Computed values

Bi2Mg8O11 in P-1, #2 | HSE | calculated electronic band gap 2.8 eV
Ti2TaO2N in Pmm2, #25, (0 0 1) surface | r²SCAN | specific surface energy 1.8 J m-2
Cs2C2O4 in Pbam, #55 | r²SCAN+rVV10 | shear modulus of elasticity 9 GPa | modulus of elasticity 25 GPa
Tl2Cr2O7 in R3m | r²SCAN | site magnetic moment (max.) 2.04 μ_B | volume magnetization μ_0M 0.37 T | magnitude of the spin polarisation of the Fermi-level density of states 94 % | FM stabilisation energy against the most favourable competing order 6 meV per magnetic atom
Ge3Si5B20 in P1, #1, (1 1 2) surface | r²SCAN (remark: may be polar) | specific surface energy 2.4 J m-2
K2Zn3Te4 in Ibam, #72 | r²SCAN+rVV10 | magnetic moment 0.0 Bohr magnetons per atom
LiZnN in Pnma, #62 | r²SCAN | incompressibility 121 GPa
Hg2(BF4)F3 in R-3, #148 | HSE06+D3 | calculated electronic band gap 3.6 eV